Calculated properties

We ran PET-OMat-S (machine-learned potential) on ordered SnS<sub>0.25</sub>Se<sub>0.25</sub>Te<sub>0.5</sub> (space group R3m, no. 160) (+3.6% (11-20) biaxial strain) (remark: doubtful: the cells may differ in a second way, such as a distortion that only some of them made, so their differences needn't come from the stated change) and found that its strain energy E<sub>s</sub> is 11.24 meV per atom.
When Ca<sub>3</sub>Sb<sub>2</sub>S<sub>4</sub>Te<sub>2</sub> (space group R-3m, no. 166) (-0.75% (0001) biaxial strain) is calculated with r2SCAN+D3(BJ), the strain energy E<sub>s</sub> is 0.954 meV per atom and the average in-plane stress (tensile positive) is -0.787 GPa.
When YHBrI (space group P6<sub>3</sub>mc, no. 186) (uniaxial strain ε = -2% along [0001]) is calculated with r2SCAN+D3(BJ), the strain energy E<sub>s</sub> is 0.975 meV per atom and the tension-positive uniaxial stress is -0.676 GPa.
We ran HSE06+D3(BJ) on Hf<sub>3</sub>SSe<sub>2</sub>Te<sub>3</sub> (space group P3m1, no. 156) (-1.5% (0001) biaxial strain) (remark: doubtful) and found that its strain energy E<sub>s</sub> is 4.183 meV per atom.
When Zr2Co2Ag (space group Immm) (+1.5% biaxial strain in the (001) plane, other dimensions held) is calculated with EAM (force field) (remark: doubtful: it relaxed to a cell whose proportions differ from the given one's by over 8%), the strain energy E<sub>s</sub> is 6.738 meV per atom and the average in-plane stress (tensile positive) is 4.119 GPa.
When RaSr<sub>2</sub>Se<sub>3</sub> (radium strontium selenide) (space group P-3m1, no. 164) (-1% (11-20) biaxial strain) is calculated with vdW-DF2, the strain energy E<sub>s</sub> is 1.765 meV per atom and the average in-plane stress (tensile positive) is -0.757 GPa.
We ran MACE-MPA-0 (machine-learned potential) on Zr<sub>5</sub>Zn intermetallic (space group P-62m, no. 189) (shear strain of +2.25% between the [1-100] and [11-20] directions) and found that its strain energy E<sub>s</sub> is 0.814 meV per atom and its shearing stress is 0.530 GPa.
We ran r²SCAN on Li<sub>4</sub>Cs<sub>2</sub>Br<sub>5</sub>Cl (space group I-42m, no. 121) (shear strain of +3.6% between the [100] and [001] directions) and found that its strain energy E<sub>s</sub> is 1.552 meV per atom and its shearing stress is 0.474 GPa.
When GeC (space group P-6m2, no. 187) (-1% (0001) biaxial strain) is calculated with GFN1-xTB (tight binding), the strain energy E<sub>s</sub> is 2.988 meV per atom and the average in-plane stress (tensile positive) is -3.854 GPa.
When BN (space group P-6m2, no. 187) (uniaxial strain ε = -4.5% along [1-100]) is calculated with r2SCAN+rVV10, the strain energy E<sub>s</sub> is 51.88 meV per atom and the tension-positive uniaxial stress is -42.56 GPa.
We ran PET-OMAD-S (machine-learned potential) on Al<sub>3</sub>NPAs (space group P3m1, no. 156) ((11-20) biaxial strain, ε<sub>∥</sub> = +1%, ε<sub>⊥</sub> = 0) and found that its strain energy E<sub>s</sub> is 2.502 meV per atom and its average in-plane stress (tensile positive) is 2.167 GPa.
We ran r²SCAN on Al<sub>3</sub>P<sub>2</sub>As (space group I-4m2, no. 119) (+3% (001) biaxial strain) and found that its strain energy E<sub>s</sub> is 14.97 meV per atom and its average in-plane stress (tensile positive) is 3.655 GPa.
When BiSBr (space group P2<sub>1</sub>/m, no. 11) ((100) biaxial strain, ε<sub>∥</sub> = +1.6%, ε<sub>⊥</sub> = 0) is calculated with rVV10, the strain energy E<sub>s</sub> is 3.134 meV per atom and the average in-plane stress (tensile positive) is 0.979 GPa.
When cuprite Cu<sub>2</sub>O (+2% (110) biaxial strain) is calculated with PET-OMAD-S+D3(BJ) (machine-learned potential), the strain energy E<sub>s</sub> is -1.289 meV per atom and the average in-plane stress (tensile positive) is -0.419 GPa.
We ran GGA-PBEsol on CdZn2SeTe2 (space group P2) (+2.4% uniaxial strain along [010], other dimensions held) and found that its strain energy E<sub>s</sub> is 4.072 meV per atom and its tension-positive uniaxial stress is 2.143 GPa.
When Cu2SiS3 (space group Cmc21) (-1% uniaxial strain along [100]) is calculated with r2SCAN+rVV10, the strain energy E<sub>s</sub> is 0.595 meV per atom and the tension-positive uniaxial stress is -1.093 GPa.